Simulation summary

We ran DFT (PBEsol) on the (010) facet of Ba2ZnNAs (space group No. 11) (6.2 Å film) and found that its specific surface energy is 0.9 J/m2.
When the (010) facet of P4N6O (space group No. 58) (10.3 Å film) is calculated with DFT (PBEsol), the calculated E_gap is 2.2 eV.
We ran DFT (PBEsol) on the neutral nickel vacancy (12-fold site) in Ni5InTe (space group No. 123) (28-atom cell) and found that its N(E) within ~0.4 eV of E_F is 0.605 states/eV per atom.
We ran PET-OMat-S (machine-learned potential) on the neutral zinc vacancy (8-fold site) in Ca2Zn3Ga4Sn (space group No. 115) (30-atom cell, from the pure elements) and found that its E_form is 0.5 eV.
We ran r2SCAN meta-GGA on indium-site cadmium in Hf4ZnInC2 (space group No. 187) (1 in 4) and found that its a is 3.283 Å, its cell length c is 14.52 Å, its average of the 12 shortest interatomic distances from the doping site is 3.208 Å and its per-atom volume change ΔV/V_0 is -0.014 %.
We ran MACE-MPA-0+D3(BJ) (machine-learned potential) on BaPdO3 (space group No. 12) and found that its G_Hill is 27.30 GPa, its aggregate Young's modulus Y (VRH) is 72.38 GPa, its Poisson's ratio (Voigt–Reuss–Hill average) is 0.326, its aggregate compressional wave velocity V_P is 4.056 km/s, its v_t (polycrystal) is 2.061 km/s and its elastic-constant Debye temperature T_D is 278.4 K.
When gallium-site cadmium in B2 CoGa (space group No. 221) (1 in 16) is calculated with DFT (PBEsol), the a is 2.855 Å, the average of the 8 shortest interatomic distances from the doping site is 2.556 Å and the per-atom volume change ΔV/V_0 is 1.568 %.
When the (100) surface of La2ScTe2S2 (space group I4/mmm) (7.2 Å film) is calculated with DFT-LDA, the WF is 3.5 eV.
In experiments on undoped LiNbO3 (R3c), the optical gap is 3.8 eV (optical absorption). When niobium-site tellurium in ilmenite-type LiNbO3 (space group No. 148) (1 in 8) is calculated with HSE06 hybrid DFT, the calculated widest gap in the density of states around E_F is 3.205 eV, the calculated energy separation between the highest filled and lowest empty states is 0.953 eV, the total magnetic moment per cell is 1 μ_B and the maximum site-projected spin moment is 0.152 μ_B.
We ran DFT (PBEsol) on nitrogen-site fluorine (next to 2 Hf and 4 Ti) in ordered Hf0.5Ti3.5CN (space group No. 25) (1 in 6) and found that its N(E) within ~0.4 eV of E_F is 0.578 states/eV per atom.
When ScGa2N3 (space group Cmc21) is calculated with DFT (PBEsol) (remark: doubtful: it relaxed to a cell whose proportions differ from the given one's by over 8%), the calculated widest gap in the density of states around E_F is 2.428 eV and the calculated energy separation between the highest filled and lowest empty states is 2.428 eV.
When CaMo2O6 (space group C2/m) is calculated with DFT (PBEsol) (remark: doubtful: the gap is so narrow that the bands may be inverted), the hole eff. mass (directional harmonic avg.) is 2.255 m0.